Simulation summary

Task: estimate the r²SCAN ΔSCF on r²SCAN+rVV10 geometries result for a C atom (in C2H5Cl3Mo; bonded to 2 H, C and Mo) of the adsorbed product of the step O-MoCl4* + BEt3 → O-MoEtCl3* + BEt2Cl (earlier: MoCl5 binds at O-H and loses Cl as HCl) on SiO2(101) (α-cristobalite, single SiOH: 4.9 nm⁻²) (surface concentration Γ = 0.61 nm⁻²) (remark: its lab check passed, but had no case like this; the product may have lower forms).
Answer: core-level C 1s binding energy (from the vacuum level of the adsorbate-free surface, calibrated to one measured line) 289.91 eV

Task: estimate the PBEsol ΔSCF on r²SCAN+rVV10 geometries result for a C atom (in C4H8O; bonded to H, O and C, and to N of the surface) of reacted butanal (turned into C4H10NO (with NH2 from the slab, on Si)) on NH2- and NH-covered beta-phase Si3N4(0001) (6.0 and 6.0 per nm², respectively) (surface concentration Γ = 0.67 nm⁻²) (remark: its lab check passed, but had no case like this; other products may be lower).
Answer: core-level C 1s binding energy (from the vacuum level of the adsorbate-free surface, calibrated to one measured line) 291.41 eV

Task: estimate the RPBE ΔSCF on r²SCAN+rVV10 geometries result for a C atom (in C2H3O; bonded to O and C, and to Ta of the surface) of reacted acetic acid (split into C2H3O (on Ta) and OH (on Ta)) on TaN(100) (cubic, clean, distorted) (surface concentration Γ = 0.65 nm⁻²) (remark: its lab check passed, but had no case like this; the thin slab distorts; the surface is metastable, as it has a lower form; the slab is probably too thin, so it may be 0.4 eV off; other products may be lower).
Answer: core-level C 1s binding energy (from the Fermi level, calibrated to one measured line) 284.38 eV

Task: estimate the r²SCAN ΔSCF on r²SCAN+rVV10 geometries result for a C atom (bonded to 3 H and Si; C-Si 1.90 Å) of intact adsorbed SiMe4 on (0001) face of ruthenium with 25% of its hcp hollows filled by oxygen in a 2×2 superstructure (surface concentration Γ = 0.99 nm⁻²) (remark: its lab check passed, but had no case like this).
Answer: core-level C 1s binding energy (from the Fermi level, calibrated to one measured line) 283.46 eV

Q: What does PBEsol ΔSCF on r²SCAN+rVV10 geometries give for a C atom (in C6H17HfN2O; bonded to 2 H, N and C; one of 2 alike) of the adsorbed product of the step O-Hf(NEtMe)3* + H2O → O-Hf(NEtMe)2(OH)* + HNEtMe (earlier: Hf(NEtMe)4 binds at O-H and loses NEtMe as HNEtMe) on hydroxyl-covered (0001) face of alpha-Al2O3 bearing 15.3 bridged OH groups per square nanometre (surface concentration Γ = 0.73 nm⁻²) (remark: its lab check passed, but had no case like this; the product may have lower forms)?
A: The core-level C 1s binding energy (from the vacuum level of the adsorbate-free surface, calibrated to one measured line) is 289.52 eV.

Task: estimate the HSE06 ΔSCF on r²SCAN+rVV10 geometries result for a C atom (bonded to 2 H, C and In; one of 3 alike) of gaseous triethylindium (InEt3) (isolated molecule) (remark: its lab check passed, but lacked some of these elements).
Answer: core-level C 1s binding energy (from the vacuum level, calibrated to one measured line) 289.31 eV and core-level C 1s binding-energy shift (relative to C bonded to 4 H in gaseous CH4) -1.53 eV

Q: What does PBEsol ΔSCF on r²SCAN+rVV10 geometries give for a C atom (bonded to H, C and S; one of 2 alike) of intact adsorbed thiophene on hydroxylated monoclinic HfO2 (-111) facet with 2.3 terminal OH and 2.3 μ-OH groups per nm² (surface concentration Γ = 0.76 nm⁻²) (remark: its lab check passed, but had no case like this)?
A: The core-level C 1s binding energy (from the vacuum level of the adsorbate-free surface, calibrated to one measured line) is 290.09 eV.

Q: What does RPBE ΔSCF on r²SCAN+rVV10 geometries give for a C atom (bonded to 2 H, O and C; one of 4 alike) of intact adsorbed Si(OEt)4 on adsorbate-free Mo(110) (surface concentration Γ = 0.89 nm⁻²) (remark: its lab check passed, but had no case like this; partly dissociated, with a bond stretched by over 18%)?
A: The core-level C 1s binding energy (from the Fermi level, calibrated to one measured line) is 286.36 eV.

Q: What does PBEsol ΔSCF on r²SCAN+rVV10 geometries give for a C atom (in CO; bonded to O, and to Ir of the surface; one of 2 alike) of reacted Cr(CO)6 (split into C4CrO4 (on Ir) and 2 × CO (on Ir)) on bare Ir(111) (coverage 0.98 per nm²) (remark: its lab check passed, but had no case like this; other products may be lower)?
A: The core-level C 1s binding energy (from the Fermi level, calibrated to one measured line) is 286.15 eV.

Q: What does RPBE ΔSCF on r²SCAN+rVV10 geometries give for a C atom (in C6H18N3Ti; bonded to 3 H and N; one of 6 alike) of the adsorbed product of the step Ti(NMe2)4 → Ti(NMe2)3* + NMe2* on bare W(110) (coverage 0.88 per nm²) (remark: its lab check passed, but had no case like this; the product may have lower forms)?
A: The core-level C 1s binding energy (from the Fermi level, calibrated to one measured line) is 285.26 eV.

Q: What does RPBE ΔSCF on r²SCAN+rVV10 geometries give for a C atom (in CH3; bonded to 3 H, and to Si of the surface) of reacted AlMe2Cl (split into CH3AlCl (on Co and Si) and CH3 (on Si)) on CoSi2(111) (bare, Si-Co-Si termination) (surface concentration Γ = 0.91 nm⁻²) (remark: its lab check passed, but had no case like this; other products may be lower)?
A: The core-level C 1s binding energy (from the Fermi level, calibrated to one measured line) is 283.30 eV.

Q: What does HSE06 ΔSCF on r²SCAN+rVV10 geometries give for a C atom (in CH3; bonded to 3 H, and to Si of the surface) of reacted GaMe3 (split into C2H6Ga (on Ge) and CH3 (on Si)) on (100)-oriented Si0.5Ge0.5 in the 2×1 dimer reconstruction with one chemisorbed H at every dimer atom (surface concentration Γ = 0.82 nm⁻²) (remark: its lab check passed, but had no case like this; one random arrangement of the alloy; other products may be lower)?
A: The core-level C 1s binding energy (from the vacuum level of the adsorbate-free surface, calibrated to one measured line) is 289.08 eV.

Q: What does r²SCAN ΔSCF on r²SCAN+rVV10 geometries give for a C atom (in C3H9Si; bonded to 3 H and Si; one of 3 alike) of the adsorbed product of the step O-H* + SiMe3(NMe2) → O-SiMe3* + HNMe2 on TiN(111) covered by 2/3 ML O + 1/3 ML OH, both on the N sites that continue the bulk lattice (surface concentration Γ = 1.08 nm⁻²) (remark: its lab check passed, but had no case like this; an idealized termination; the product may have lower forms; the hole is probably overscreened in this small cell)?
A: The core-level C 1s binding energy (from the Fermi level, calibrated to one measured line) is 284.44 eV.

Task: estimate the HSE06 ΔSCF on r²SCAN+rVV10 geometries result for a C atom (bonded to 3 H and N; one of 2 alike) of intact adsorbed SiMe3(NMe2) on clean monoclinic ZrO2(-111) surface (surface concentration Γ = 0.75 nm⁻²) (remark: its lab check passed, but had no case like this).
Answer: core-level C 1s binding energy (from the vacuum level of the adsorbate-free surface, calibrated to one measured line) 290.71 eV

Q: What does RPBE ΔSCF on r²SCAN+rVV10 geometries give for a C atom (bonded to 2 H and C; one of 2 alike) of gaseous 2,3-dimethyl-1,3-butadiene (dmbd) (molecule in vacuo)?
A: The core-level C 1s binding energy (from the vacuum level, calibrated to one measured line) is 289.60 eV and the core-level C 1s binding-energy shift (relative to C bonded to 4 H in gaseous CH4) is -1.24 eV.

Task: estimate the RPBE ΔSCF on r²SCAN+rVV10 geometries result for a C atom (bonded to 3 H and N; one of 3 alike) of gaseous (tert-butylimido)tris(ethylmethylamido)tantalum (Ta(NtBu)(NEtMe)3) (molecule in vacuo) (remark: its lab check passed, but lacked some of these elements).
Answer: core-level C 1s binding energy (from the vacuum level, calibrated to one measured line) 290.77 eV and core-level C 1s binding-energy shift (relative to C bonded to 4 H in gaseous CH4) -0.07 eV